{"formula": "Li2ThPt2", "sg": "#166", "xc": "r2SCAN", "formation energy [eV per atom]": -0.9}
{"formula": "MnCo3Ge2", "sg": "#51", "case": "(211)-oriented surface", "xc": "r2SCAN", "surface energy [J/m²]": 1.3}
{"formula": "PaVO5", "sg": "#57", "xc": "r²SCAN+rVV10", "formation energy [eV per atom]": -3.2}
{"formula": "AlAsO4 (aluminum arsenate)", "sg": "#82", "xc": "G0W0@r²SCAN, with spin-orbit coupling where it matters, averaged at 300 K, over all directions", "mean hole mass by G0W0 [mₑ]": 14.98}
{"formula": "Sr(VO)2(PO4)2", "sg": "#43", "xc": "r²SCAN+U", "computed least direct gap [eV]": 1.65}
{"formula": "YGaO3", "sg": "#148", "xc": "r2SCAN", "density [g/cm³]": 5.76, "energy above competing phases [meV/atom]": 162, "cohesive energy [eV/atom]": 5.97}
{"formula": "NaMn(CO3)2", "sg": "#2", "xc": "Boltzmann equation in r²SCAN+U", "remark": "without scattering by spins", "ratio of the best direction's lattice thermal conductivity to the worst's at 300 K by the Boltzmann equation in r2SCAN+U": 3.69, "lattice thermal conductivity in its worst direction at 300 K by the Boltzmann equation in r2SCAN+U [W/(m K)]": 2.29, "mean lattice thermal conductivity at 300 K by the Boltzmann equation in r2SCAN+U [W/(m K)]": 5.14, "mean lattice thermal conductivity in r2SCAN+U at 300 K in grains of 20 nm [W/(m K)]": 3.06}
{"formula": "Sr2HfO4", "sg": "#55", "xc": "r2SCAN", "magnetic moment [μB per atom]": 0.0}
{"formula": "Y4ZnS3", "sg": "#139", "xc": "r2SCAN", "magnetic moment [μB per atom]": 0.0}
{"formula": "Tb2Fe5Co12", "sg": "#166", "xc": "r2SCAN", "remark": "4f moments left out", "magnetic moment [μB per atom]": 1.7}
{"formula": "SrCoF5", "sg": "#14", "xc": "r2SCAN", "bulk modulus [GPa]": 64}
{"formula": "Ba3In2O6", "sg": "I4/mmm", "xc": "AMSET without the carriers' screening of phonons (r²SCAN's bands fitted to HSE06's, with spin-orbit coupling)", "mobility of holes at 600 K by AMSET [cm²/(V s)]": 3, "peak power factor with holes at 600 K by AMSET [μW/(cm K²)]": 3.8, "Seebeck coefficient with 10¹⁹ holes per cm³ at 600 K by AMSET [μV/K]": 428, "peak figure of merit with holes at 600 K for an assumed lattice": 0.19, "mobility of holes at 600 K by AMSET along the second-best axis [cm²/(V s)]": 5, "rate at which polar phonons scatter holes in the pure crystal at 600 K [per ps]": 549.9}